Relaxed structures from a DFT study of Mg on Ta's site at the 1/2⟨111⟩ 71° mixed dislocation in Ta (Im-3m)

They can include metastable forms and reference structures, such as a clean host or a free molecule. Learned potentials proposed many of the starting structures, and made any amorphous part.

The defect in the dipole's cell (MgTa413), relaxed in PBEsol with the first 222 atoms held:
414
Lattice="30.8487 0 -0.4737 1.2608 27.9065 0.4453 0 0 8.5265" pbc="T T T"
Ta 18.21 3.347 -0.18
Ta 26.488 3.178 -0.105
Ta 22.396 5.496 -0.124
Ta 30.56 5.538 -0.113
Ta 26.447 7.771 -0.126
Ta 18.468 7.927 -0.065
Ta 30.692 1.021 -0.037
Ta 14.782 10.532 0.032
Ta 7.152 10.682 0.148
Ta 10.999 13.112 0.087
Ta 7.092 15.407 0.147
Ta 3.541 8.005 0.234
Ta 10.897 8.396 0.165
Ta 4.018 3.467 0.433
Ta 8.194 5.916 0.442
Ta 8.321 1.388 0.553
Ta 16.731 1.161 0.71
Ta 12.544 3.618 0.685
Ta 20.988 3.244 0.791
Ta 25.112 5.465 0.83
Ta 16.938 5.655 0.817
Ta 29.119 7.811 0.797
Ta 29.246 3.231 0.864
Ta 21.11 7.844 0.857
Ta 17.312 10.373 0.935
Ta 13.34 8.198 1.018
Ta 13.573 13.009 0.996
Ta 13.613 17.757 0.997
Ta 9.647 20.142 1.04
Ta 5.534 22.376 1.026
Ta 13.698 22.417 1.038
Ta 9.606 24.735 1.019
Ta 5.402 26.893 0.951
Ta 6.077 8.172 1.098
Ta 9.707 10.812 1.052
Ta 5.829 12.969 1.112
Ta 9.69 15.467 1.05
Ta 5.74 17.719 1.105
Ta 13.751 26.983 1.077
Ta 2.086 10.318 1.183
Ta 2.459 5.63 1.303
Ta 2.677 1.157 1.415
Ta 6.875 3.611 1.431
Ta 11.108 1.388 1.567
Ta 15.388 3.482 1.689
Ta 11.217 5.923 1.664
Ta 23.741 3.183 1.763
Ta 27.831 5.48 1.782
Ta 19.676 5.563 1.765
Ta 23.771 7.785 1.788
Ta 15.867 8.04 1.885
Ta 8.526 8.387 1.937
Ta 8.203 26.988 1.936
Ta 12.26 10.707 1.957
Ta 8.401 13.1 2.016
Ta 12.291 15.434 1.957
Ta 8.356 17.796 2.011
Ta 12.322 20.127 1.968
Ta 8.263 22.433 1.974
Ta 12.353 24.729 1.994
Ta 4.626 10.489 2.079
Ta 16.543 26.885 2.065
Ta 0.925 7.888 2.187
Ta 1.184 3.33 2.306
Ta 5.258 5.752 2.266
Ta 5.515 1.293 2.397
Ta 9.711 3.66 2.478
Ta 13.907 1.295 2.568
Ta 26.488 3.178 2.737
Ta 18.21 3.347 2.662
Ta 22.396 5.496 2.718
Ta 30.56 5.538 2.73
Ta 14.147 5.773 2.69
Ta 26.447 7.771 2.716
Ta 30.692 1.021 2.806
Ta 18.468 7.927 2.778
Ta 14.782 10.532 2.874
Ta 10.998 13.112 2.929
Ta 10.988 17.809 2.925
Ta 10.982 22.448 2.926
Ta 6.848 24.683 2.892
Ta 10.978 27.022 2.926
Ta 10.897 8.396 3.007
Ta 7.152 10.682 2.99
Ta 7.092 15.407 2.989
Ta 6.974 20.103 2.959
Ta 3.541 8.005 3.076
Ta 4.018 3.467 3.275
Ta 8.194 5.916 3.284
Ta 8.321 1.388 3.396
Ta 12.544 3.618 3.527
Ta 16.731 1.161 3.552
Ta 20.988 3.244 3.633
Ta 29.119 7.81 3.639
Ta 29.246 3.231 3.706
Ta 25.112 5.465 3.672
Ta 16.938 5.655 3.659
Ta 21.11 7.844 3.699
Ta 17.312 10.373 3.777
Ta 13.573 13.009 3.838
Ta 13.613 17.757 3.839
Ta 5.402 26.893 3.793
Ta 6.078 8.172 3.94
Ta 13.341 8.199 3.86
Ta 9.707 10.812 3.894
Ta 9.69 15.466 3.893
Ta 5.74 17.719 3.947
Ta 9.647 20.142 3.882
Ta 5.534 22.376 3.869
Ta 13.698 22.417 3.88
Ta 9.606 24.735 3.861
Ta 13.751 26.983 3.919
Ta 2.086 10.318 4.026
Ta 5.829 12.969 3.954
Ta 2.459 5.63 4.145
Ta 2.677 1.157 4.257
Ta 6.875 3.611 4.273
Ta 11.108 1.388 4.409
Ta 15.388 3.482 4.531
Ta 11.216 5.923 4.506
Ta 23.74 3.183 4.605
Ta 27.831 5.48 4.624
Ta 19.676 5.563 4.607
Ta 23.771 7.785 4.63
Ta 15.867 8.04 4.727
Ta 8.527 8.387 4.779
Ta 12.26 10.707 4.799
Ta 12.291 15.434 4.799
Ta 12.322 20.127 4.81
Ta 8.263 22.433 4.816
Ta 12.353 24.729 4.836
Ta 8.203 26.988 4.778
Ta 4.626 10.489 4.921
Ta 8.401 13.1 4.858
Ta 8.356 17.796 4.853
Ta 16.543 26.885 4.907
Ta 0.925 7.888 5.029
Ta 1.184 3.33 5.148
Ta 5.258 5.752 5.108
Ta 5.515 1.293 5.239
Ta 9.711 3.66 5.32
Ta 13.907 1.295 5.41
Ta 18.21 3.347 5.504
Ta 14.147 5.773 5.532
Ta 30.692 1.021 5.648
Ta 26.488 3.178 5.58
Ta 22.396 5.496 5.561
Ta 30.56 5.538 5.572
Ta 26.447 7.771 5.558
Ta 18.468 7.927 5.62
Ta 14.782 10.532 5.716
Ta 6.848 24.683 5.734
Ta 10.897 8.396 5.849
Ta 7.152 10.682 5.833
Ta 10.999 13.113 5.771
Ta 7.092 15.407 5.831
Ta 10.988 17.809 5.767
Ta 6.974 20.103 5.801
Ta 10.982 22.448 5.768
Ta 10.978 27.022 5.768
Ta 3.541 8.005 5.918
Ta 4.018 3.467 6.117
Ta 8.194 5.916 6.127
Ta 8.321 1.388 6.238
Ta 16.731 1.161 6.394
Ta 12.544 3.618 6.369
Ta 20.988 3.244 6.476
Ta 29.246 3.231 6.548
Ta 25.112 5.465 6.514
Ta 16.938 5.655 6.501
Ta 21.11 7.843 6.541
Ta 29.119 7.811 6.482
Ta 17.312 10.373 6.619
Ta 5.402 26.893 6.635
Ta 13.341 8.198 6.702
Ta 9.707 10.812 6.736
Ta 13.573 13.009 6.68
Ta 9.69 15.467 6.735
Ta 13.613 17.757 6.681
Ta 9.647 20.142 6.724
Ta 5.534 22.376 6.711
Ta 13.698 22.417 6.722
Ta 9.606 24.735 6.703
Ta 6.077 8.172 6.782
Ta 5.829 12.969 6.796
Ta 5.74 17.719 6.789
Ta 13.751 26.983 6.761
Ta 2.086 10.318 6.868
Ta 2.459 5.63 6.987
Ta 2.677 1.157 7.099
Ta 6.875 3.611 7.115
Ta 11.108 1.388 7.251
Ta 11.217 5.923 7.347
Ta 23.741 3.183 7.447
Ta 15.388 3.482 7.373
Ta 19.676 5.563 7.45
Ta 27.831 5.48 7.467
Ta 23.771 7.785 7.473
Ta 15.867 8.04 7.57
Ta 8.527 8.387 7.621
Ta 12.26 10.707 7.641
Ta 12.291 15.434 7.642
Ta 8.203 26.988 7.62
Ta 8.401 13.1 7.7
Ta 8.356 17.796 7.695
Ta 12.322 20.127 7.653
Ta 8.263 22.433 7.659
Ta 12.353 24.729 7.678
Ta 16.543 26.885 7.75
Ta 4.626 10.49 7.763
Ta 0.925 7.888 7.871
Ta 1.184 3.33 7.99
Ta 5.258 5.752 7.95
Ta 5.515 1.293 8.081
Ta 9.712 3.66 8.162
Ta 13.907 1.295 8.252
Ta 14.147 5.772 8.374
Ta 10.988 17.809 8.61
Ta 6.974 20.103 8.643
Ta 10.982 22.448 8.611
Ta 6.848 24.683 8.577
Ta 10.978 27.022 8.611
Ta 22.342 0.927 -0.162
Ta 30.353 10.195 -0.192
Ta 30.261 14.95 -0.195
Ta 22.48 10.155 -0.083
Ta 26.401 12.445 -0.136
Ta 22.524 14.907 -0.083
Ta 18.66 12.714 -0.027
Ta 14.873 15.331 0.027
Ta 19.144 22.262 0.095
Ta 3.279 12.801 0.208
Ta 23.561 24.278 0.228
Ta 19.366 26.749 0.203
Ta 27.77 26.52 0.369
Ta 27.955 22.011 0.489
Ta 25.116 0.889 0.832
Ta 25.105 10.103 0.831
Ta 29.002 12.509 0.77
Ta 25.096 14.79 0.828
Ta 28.92 17.248 0.772
Mg 25.156 19.47 0.751
Ta 21.218 12.582 0.883
Ta 17.432 15.198 0.939
Ta 21.317 17.389 0.877
Ta 17.616 19.986 0.979
Ta 1.235 24.451 0.96
Ta 1.704 19.911 1.149
Ta 21.957 22.125 1.055
Ta 17.884 24.565 1.092
Ta 1.96 15.116 1.18
Ta 22.191 26.609 1.187
Ta 26.385 24.237 1.3
Ta 30.579 26.622 1.364
Ta 30.855 22.167 1.497
Ta 19.552 1.026 1.691
Ta 27.736 10.117 1.745
Ta 27.689 14.818 1.739
Ta 31.459 17.426 1.675
Ta 27.89 0.925 1.823
Ta 19.88 10.25 1.843
Ta 23.803 12.477 1.798
Ta 19.972 15.053 1.846
Ta 23.82 17.181 1.809
Ta 27.559 19.553 1.845
Ta 16.119 12.862 1.907
Ta 16.213 17.661 1.911
Ta 20.226 19.872 1.864
Ta 4.063 24.585 1.926
Ta 4.321 20.023 2.043
Ta 16.415 22.351 1.99
Ta 0.728 12.639 2.148
Ta 4.514 15.278 2.083
Ta 24.884 21.993 2.117
Ta 20.707 24.423 2.066
Ta 24.987 26.524 2.191
Ta 29.228 24.304 2.336
Ta 30.26 14.948 2.646
Ta 22.343 0.929 2.679
Ta 30.352 10.197 2.651
Ta 26.404 12.446 2.706
Ta 26.394 17.11 2.704
Ta 22.767 19.717 2.694
Ta 30.014 19.749 2.656
Ta 22.48 10.154 2.759
Ta 18.661 12.714 2.815
Ta 22.515 14.887 2.763
Ta 18.783 17.538 2.817
Ta 2.57 26.759 2.817
Ta 14.874 15.332 2.87
Ta 14.984 20.068 2.898
Ta 2.789 22.283 2.928
Ta 19.149 22.255 2.935
Ta 3.153 17.597 3.046
Ta 15.105 24.669 2.965
Ta 19.366 26.75 3.044
Ta 3.28 12.8 3.051
Ta 23.552 24.292 3.074
Ta 27.771 26.525 3.209
Ta 27.903 22.001 3.327
Ta 29.002 12.51 3.61
Ta 28.934 17.243 3.611
Ta 25.226 19.535 3.578
Ta 25.116 0.891 3.674
Ta 25.105 10.104 3.674
Ta 21.218 12.581 3.729
Ta 25.091 14.804 3.669
Ta 21.324 17.384 3.718
Ta 17.434 15.199 3.781
Ta 17.625 19.984 3.816
Ta 1.235 24.452 3.802
Ta 21.948 22.128 3.896
Ta 17.885 24.565 3.934
Ta 1.959 15.117 4.022
Ta 1.698 19.908 3.991
Ta 22.186 26.615 4.029
Ta 26.383 24.252 4.132
Ta 30.577 26.62 4.206
Ta 30.845 22.169 4.339
Ta 19.55 1.028 4.533
Ta 31.462 17.424 4.522
Ta 27.737 10.117 4.587
Ta 23.804 12.479 4.64
Ta 27.691 14.814 4.587
Ta 23.843 17.208 4.637
Ta 27.89 0.924 4.666
Ta 19.879 10.249 4.685
Ta 16.119 12.861 4.748
Ta 19.975 15.055 4.691
Ta 27.565 19.533 4.695
Ta 20.217 19.868 4.705
Ta 16.211 17.661 4.753
Ta 16.415 22.35 4.831
Ta 4.063 24.585 4.769
Ta 4.513 15.278 4.925
Ta 4.318 20.025 4.885
Ta 24.879 22 4.949
Ta 20.707 24.425 4.91
Ta 0.729 12.638 4.989
Ta 24.984 26.526 5.034
Ta 29.223 24.3 5.177
Ta 22.342 0.929 5.522
Ta 30.354 10.194 5.493
Ta 26.402 12.448 5.548
Ta 30.261 14.952 5.488
Ta 26.377 17.113 5.546
Ta 22.757 19.709 5.548
Ta 30.02 19.747 5.504
Ta 22.48 10.155 5.601
Ta 22.518 14.898 5.595
Ta 18.66 12.713 5.658
Ta 14.875 15.331 5.712
Ta 18.78 17.534 5.655
Ta 14.981 20.068 5.74
Ta 2.569 26.758 5.659
Ta 2.79 22.284 5.77
Ta 19.152 22.258 5.775
Ta 15.106 24.669 5.807
Ta 3.28 12.8 5.893
Ta 3.155 17.596 5.888
Ta 23.545 24.298 5.915
Ta 19.365 26.749 5.887
Ta 27.77 26.521 6.052
Ta 27.931 21.994 6.183
Ta 25.177 19.533 6.432
Ta 25.115 0.889 6.517
Ta 25.106 10.103 6.515
Ta 29.001 12.509 6.451
Ta 25.098 14.805 6.516
Ta 28.924 17.241 6.459
Ta 21.218 12.581 6.57
Ta 17.434 15.199 6.623
Ta 21.315 17.386 6.569
Ta 1.234 24.45 6.644
Ta 17.62 19.982 6.656
Ta 21.95 22.136 6.741
Ta 1.702 19.908 6.839
Ta 17.881 24.565 6.775
Ta 1.961 15.116 6.864
Ta 22.188 26.615 6.873
Ta 26.378 24.241 6.974
Ta 30.579 26.622 7.049
Ta 30.852 22.163 7.181
Ta 19.552 1.025 7.376
Ta 27.738 10.117 7.43
Ta 27.698 14.797 7.421
Ta 31.457 17.43 7.363
Ta 27.89 0.924 7.508
Ta 19.88 10.251 7.527
Ta 23.801 12.476 7.482
Ta 19.975 15.05 7.532
Ta 23.828 17.209 7.474
Ta 27.529 19.529 7.536
Ta 20.193 19.871 7.548
Ta 16.119 12.861 7.59
Ta 16.211 17.662 7.595
Ta 4.063 24.585 7.611
Ta 4.319 20.024 7.726
Ta 16.415 22.349 7.674
Ta 20.705 24.427 7.749
Ta 0.728 12.639 7.833
Ta 4.514 15.279 7.767
Ta 24.891 21.988 7.788
Ta 24.984 26.52 7.879
Ta 29.229 24.299 8.019
Ta 29.993 19.749 8.343
Ta 26.387 17.077 8.377
Ta 22.7 19.725 8.362
Ta 18.777 17.531 8.504
Ta 2.57 26.759 8.501
Ta 14.979 20.068 8.581
Ta 2.792 22.285 8.612
Ta 15.106 24.669 8.648
Ta 3.153 17.596 8.73

The defect in the dipole's cell (MgTa413), relaxed in PBEsol with the first 225 atoms held:
414
Lattice="30.8487 0 -0.4737 1.2608 27.9065 0.4453 0 0 8.5265" pbc="T T T"
Ta 30.353 10.195 -0.191
Ta 22.396 5.496 -0.124
Ta 30.56 5.538 -0.113
Ta 26.447 7.771 -0.126
Ta 18.468 7.927 -0.065
Ta 22.48 10.155 -0.084
Ta 14.782 10.532 0.032
Ta 14.874 15.332 0.028
Ta 7.152 10.682 0.148
Ta 10.999 13.112 0.087
Ta 7.092 15.407 0.147
Ta 3.541 8.005 0.234
Ta 10.897 8.396 0.165
Ta 3.28 12.8 0.208
Ta 4.018 3.467 0.433
Ta 8.194 5.916 0.442
Ta 8.321 1.388 0.553
Ta 12.544 3.618 0.685
Ta 25.112 5.465 0.83
Ta 16.938 5.655 0.817
Ta 29.119 7.811 0.797
Ta 25.105 10.104 0.831
Ta 21.11 7.844 0.857
Ta 17.312 10.373 0.935
Ta 13.34 8.198 1.018
Ta 13.573 13.009 0.996
Ta 13.613 17.757 0.997
Ta 9.647 20.142 1.04
Ta 5.534 22.376 1.026
Ta 9.606 24.735 1.019
Ta 5.402 26.893 0.951
Ta 6.077 8.172 1.098
Ta 9.707 10.812 1.052
Ta 5.829 12.969 1.112
Ta 9.69 15.467 1.05
Ta 5.74 17.719 1.105
Ta 13.751 26.983 1.077
Ta 2.086 10.318 1.183
Ta 2.459 5.63 1.303
Ta 2.677 1.157 1.415
Ta 6.875 3.611 1.431
Ta 11.108 1.388 1.567
Ta 15.388 3.482 1.689
Ta 11.217 5.923 1.664
Ta 27.736 10.117 1.745
Ta 27.831 5.48 1.782
Ta 19.676 5.563 1.765
Ta 23.771 7.785 1.788
Ta 19.88 10.25 1.843
Ta 15.867 8.04 1.885
Ta 8.526 8.387 1.937
Ta 16.119 12.861 1.906
Ta 8.203 26.988 1.936
Ta 12.26 10.707 1.957
Ta 8.401 13.1 2.016
Ta 12.291 15.434 1.957
Ta 8.356 17.796 2.011
Ta 12.322 20.127 1.968
Ta 8.263 22.433 1.974
Ta 12.353 24.729 1.994
Ta 4.626 10.489 2.079
Ta 0.728 12.636 2.148
Ta 4.515 15.278 2.082
Ta 0.925 7.888 2.187
Ta 1.184 3.33 2.306
Ta 5.258 5.752 2.266
Ta 5.515 1.293 2.397
Ta 9.711 3.66 2.478
Ta 13.907 1.295 2.568
Ta 22.396 5.496 2.718
Ta 30.56 5.538 2.73
Ta 14.147 5.773 2.69
Ta 26.447 7.771 2.716
Ta 30.353 10.195 2.651
Ta 18.468 7.927 2.778
Ta 22.48 10.155 2.758
Ta 14.782 10.532 2.874
Ta 10.998 13.112 2.929
Ta 14.874 15.332 2.871
Ta 10.988 17.809 2.925
Ta 10.982 22.448 2.926
Ta 6.848 24.683 2.892
Ta 10.978 27.022 2.926
Ta 10.897 8.396 3.007
Ta 7.152 10.682 2.99
Ta 7.092 15.407 2.989
Ta 6.974 20.103 2.959
Ta 3.541 8.005 3.076
Ta 3.28 12.8 3.051
Ta 4.018 3.467 3.275
Ta 8.194 5.916 3.284
Ta 8.321 1.388 3.396
Ta 12.544 3.618 3.527
Ta 29.119 7.81 3.639
Ta 25.112 5.465 3.672
Ta 16.938 5.655 3.659
Ta 21.11 7.844 3.699
Ta 25.105 10.104 3.673
Ta 17.312 10.373 3.777
Ta 13.573 13.009 3.838
Ta 13.613 17.757 3.839
Ta 5.402 26.893 3.793
Ta 6.078 8.172 3.94
Ta 13.341 8.199 3.86
Ta 9.707 10.812 3.894
Ta 9.69 15.466 3.893
Ta 5.74 17.719 3.947
Ta 9.647 20.142 3.882
Ta 5.534 22.376 3.869
Ta 9.606 24.735 3.861
Ta 13.751 26.983 3.919
Ta 2.086 10.318 4.026
Ta 5.829 12.969 3.954
Ta 2.459 5.63 4.145
Ta 2.677 1.157 4.257
Ta 6.875 3.611 4.273
Ta 11.108 1.388 4.409
Ta 15.388 3.482 4.531
Ta 11.216 5.923 4.506
Ta 27.831 5.48 4.624
Ta 19.676 5.563 4.607
Ta 23.771 7.785 4.63
Ta 27.736 10.117 4.587
Ta 15.867 8.04 4.727
Ta 19.88 10.25 4.685
Ta 16.119 12.861 4.748
Ta 8.527 8.387 4.779
Ta 12.26 10.707 4.799
Ta 12.291 15.434 4.799
Ta 12.322 20.127 4.81
Ta 8.263 22.433 4.816
Ta 12.353 24.729 4.836
Ta 8.203 26.988 4.778
Ta 4.626 10.489 4.921
Ta 8.401 13.1 4.858
Ta 4.515 15.278 4.924
Ta 8.356 17.796 4.853
Ta 0.925 7.888 5.029
Ta 0.728 12.636 4.99
Ta 1.184 3.33 5.148
Ta 5.258 5.752 5.108
Ta 5.515 1.293 5.239
Ta 9.711 3.66 5.32
Ta 13.907 1.295 5.41
Ta 14.147 5.773 5.532
Ta 30.353 10.195 5.493
Ta 22.396 5.496 5.561
Ta 30.56 5.538 5.572
Ta 26.447 7.771 5.558
Ta 18.468 7.927 5.62
Ta 22.48 10.155 5.601
Ta 14.782 10.532 5.716
Ta 14.874 15.332 5.713
Ta 6.848 24.683 5.734
Ta 10.897 8.396 5.849
Ta 7.152 10.682 5.833
Ta 10.999 13.113 5.771
Ta 7.092 15.407 5.831
Ta 10.988 17.809 5.767
Ta 6.974 20.103 5.801
Ta 10.982 22.448 5.768
Ta 10.978 27.022 5.768
Ta 3.541 8.005 5.918
Ta 3.28 12.8 5.893
Ta 4.018 3.467 6.117
Ta 8.194 5.916 6.127
Ta 8.321 1.388 6.238
Ta 12.544 3.618 6.369
Ta 25.112 5.465 6.514
Ta 16.938 5.655 6.501
Ta 21.11 7.843 6.541
Ta 29.119 7.811 6.482
Ta 25.105 10.104 6.515
Ta 17.312 10.373 6.619
Ta 5.402 26.893 6.635
Ta 13.341 8.198 6.702
Ta 9.707 10.812 6.736
Ta 13.573 13.009 6.68
Ta 9.69 15.467 6.735
Ta 13.613 17.757 6.681
Ta 9.647 20.142 6.724
Ta 5.534 22.376 6.711
Ta 9.606 24.735 6.703
Ta 6.077 8.172 6.782
Ta 5.829 12.969 6.796
Ta 5.74 17.719 6.789
Ta 13.751 26.983 6.761
Ta 2.086 10.318 6.868
Ta 2.459 5.63 6.987
Ta 2.677 1.157 7.099
Ta 6.875 3.611 7.115
Ta 11.108 1.388 7.251
Ta 11.217 5.923 7.347
Ta 15.388 3.482 7.373
Ta 19.676 5.563 7.45
Ta 27.736 10.117 7.43
Ta 27.831 5.48 7.467
Ta 23.771 7.785 7.473
Ta 19.88 10.25 7.527
Ta 15.867 8.04 7.57
Ta 8.527 8.387 7.621
Ta 12.26 10.707 7.641
Ta 16.119 12.861 7.591
Ta 12.291 15.434 7.642
Ta 8.203 26.988 7.62
Ta 8.401 13.1 7.7
Ta 8.356 17.796 7.695
Ta 12.322 20.127 7.653
Ta 8.263 22.433 7.659
Ta 12.353 24.729 7.678
Ta 4.626 10.49 7.763
Ta 0.728 12.636 7.832
Ta 4.515 15.278 7.767
Ta 0.925 7.888 7.871
Ta 1.184 3.33 7.99
Ta 5.258 5.752 7.95
Ta 5.515 1.293 8.081
Ta 9.712 3.66 8.162
Ta 13.907 1.295 8.252
Ta 14.147 5.772 8.374
Ta 10.988 17.809 8.61
Ta 6.974 20.103 8.643
Ta 10.982 22.448 8.611
Ta 6.848 24.683 8.577
Ta 10.978 27.022 8.611
Ta 22.345 0.936 -0.159
Ta 18.208 3.348 -0.177
Ta 30.262 14.949 -0.198
Ta 26.487 3.18 -0.105
Ta 26.404 12.448 -0.137
Ta 22.517 14.894 -0.085
Ta 30.694 1.024 -0.036
Ta 18.658 12.709 -0.026
Ta 19.158 22.253 0.098
Ta 19.362 26.749 0.208
Ta 23.52 24.365 0.28
Ta 27.772 26.523 0.36
Ta 28.026 22.011 0.506
Ta 16.73 1.162 0.713
Ta 25.115 0.894 0.833
Ta 20.987 3.245 0.794
Ta 29.002 12.508 0.767
Ta 25.095 14.796 0.827
Ta 28.937 17.24 0.765
Ta 25.16 19.484 0.789
Ta 29.245 3.231 0.863
Ta 21.217 12.575 0.886
Ta 17.428 15.195 0.94
Ta 21.296 17.366 0.879
Ta 17.62 19.985 0.976
Ta 13.697 22.417 1.038
Ta 1.243 24.455 0.954
Ta 1.697 19.908 1.144
Ta 21.944 22.136 1.081
Ta 17.886 24.563 1.099
Ta 1.962 15.116 1.178
Ta 22.175 26.632 1.209
Ta 26.396 24.252 1.291
Ta 30.587 26.626 1.359
Ta 30.869 22.161 1.497
Ta 19.552 1.029 1.699
Ta 27.692 14.816 1.74
Ta 31.459 17.429 1.675
Ta 27.891 0.926 1.82
Ta 23.74 3.183 1.766
Ta 23.802 12.476 1.798
Ta 19.969 15.045 1.848
Ta 23.822 17.189 1.79
Ta 27.533 19.536 1.809
Ta 16.21 17.662 1.912
Ta 20.221 19.865 1.865
Ta 4.066 24.585 1.925
Ta 4.317 20.022 2.04
Ta 16.417 22.35 1.991
Ta 20.71 24.431 2.075
Ta 16.544 26.884 2.068
Ta 24.937 21.989 2.214
Ta 24.989 26.519 2.195
Ta 29.231 24.303 2.326
Ta 30.262 14.949 2.643
Ta 29.993 19.748 2.646
Ta 22.348 0.927 2.687
Ta 26.488 3.18 2.737
Ta 18.209 3.348 2.665
Ta 26.405 12.446 2.705
Ta 26.384 17.098 2.707
Ta 22.747 19.706 2.72
Ta 30.694 1.024 2.805
Ta 18.659 12.71 2.815
Ta 22.518 14.893 2.756
Ta 18.774 17.536 2.818
Ta 2.572 26.759 2.817
Ta 14.981 20.07 2.898
Ta 2.794 22.282 2.927
Ta 19.156 22.253 2.943
Ta 3.154 17.595 3.044
Ta 15.107 24.668 2.967
Ta 23.55 24.288 3.097
Ta 19.361 26.748 3.052
Ta 27.784 26.534 3.206
Ta 27.914 21.998 3.334
Ta 16.731 1.16 3.555
Ta 20.987 3.244 3.637
Ta 29.002 12.508 3.61
Ta 28.935 17.237 3.611
Ta 25.178 19.493 3.612
Ta 25.112 0.889 3.673
Ta 29.247 3.233 3.707
Ta 21.218 12.574 3.727
Ta 25.097 14.794 3.67
Ta 21.301 17.363 3.719
Ta 17.428 15.196 3.782
Ta 17.621 19.984 3.818
Ta 1.239 24.449 3.796
Ta 21.953 22.123 3.915
Ta 13.697 22.417 3.88
Ta 17.892 24.561 3.942
Ta 1.961 15.116 4.021
Ta 1.695 19.909 3.986
Ta 22.183 26.621 4.04
Ta 26.389 24.241 4.129
Ta 30.588 26.624 4.2
Ta 30.852 22.164 4.334
Ta 19.552 1.023 4.541
Ta 31.457 17.431 4.516
Ta 23.74 3.183 4.607
Ta 23.803 12.475 4.64
Ta 27.693 14.817 4.584
Ta 23.829 17.177 4.632
Ta 27.89 0.93 4.661
Ta 19.968 15.04 4.689
Ta 27.545 19.532 4.678
Ta 20.213 19.861 4.707
Ta 16.209 17.662 4.755
Ta 16.417 22.351 4.833
Ta 4.066 24.584 4.768
Ta 4.317 20.023 4.882
Ta 24.843 21.987 4.907
Ta 20.718 24.418 4.926
Ta 16.546 26.883 4.909
Ta 24.989 26.515 5.044
Ta 29.233 24.313 5.173
Ta 22.344 0.93 5.528
Ta 18.211 3.346 5.507
Ta 26.405 12.447 5.547
Ta 30.262 14.948 5.487
Ta 22.724 19.663 5.55
Ta 30.003 19.751 5.49
Ta 30.695 1.026 5.646
Ta 26.488 3.181 5.58
Ta 22.516 14.891 5.599
Ta 26.379 17.104 5.551
Ta 18.659 12.71 5.658
Ta 18.771 17.531 5.659
Ta 14.98 20.069 5.741
Ta 2.573 26.76 5.658
Ta 19.147 22.249 5.782
Ta 2.793 22.281 5.768
Ta 15.106 24.667 5.809
Ta 3.153 17.595 5.886
Ta 23.567 24.299 5.934
Ta 19.365 26.748 5.895
Ta 27.793 26.554 6.036
Ta 27.982 22.013 6.169
Ta 16.732 1.16 6.397
Ta 25.142 19.508 6.445
Ta 25.115 0.901 6.519
Ta 20.988 3.244 6.479
Ta 29.247 3.234 6.547
Ta 29.002 12.508 6.452
Ta 25.095 14.793 6.512
Ta 28.933 17.242 6.451
Ta 21.218 12.575 6.57
Ta 17.428 15.196 6.624
Ta 21.295 17.357 6.568
Ta 1.244 24.452 6.638
Ta 17.617 19.984 6.66
Ta 21.924 22.121 6.744
Ta 13.697 22.417 6.722
Ta 1.701 19.907 6.831
Ta 17.888 24.564 6.784
Ta 1.961 15.116 6.863
Ta 26.436 24.318 6.943
Ta 22.192 26.608 6.888
Ta 30.593 26.629 7.045
Ta 30.857 22.165 7.179
Ta 19.55 1.028 7.378
Ta 23.74 3.185 7.45
Ta 27.692 14.818 7.426
Ta 31.459 17.431 7.359
Ta 27.894 0.93 7.509
Ta 23.802 12.475 7.482
Ta 19.966 15.041 7.532
Ta 23.822 17.188 7.474
Ta 27.529 19.531 7.504
Ta 16.208 17.662 7.596
Ta 20.211 19.86 7.555
Ta 4.067 24.585 7.61
Ta 4.319 20.023 7.724
Ta 16.418 22.351 7.678
Mg 24.936 22.031 7.842
Ta 20.713 24.423 7.766
Ta 16.544 26.884 7.752
Ta 24.989 26.521 7.883
Ta 29.241 24.313 8.008
Ta 29.993 19.752 8.327
Ta 26.378 17.107 8.391
Ta 22.726 19.69 8.393
Ta 18.77 17.533 8.503
Ta 2.575 26.761 8.501
Ta 14.981 20.071 8.583
Ta 2.795 22.283 8.609
Ta 3.154 17.596 8.728
Ta 15.106 24.668 8.65
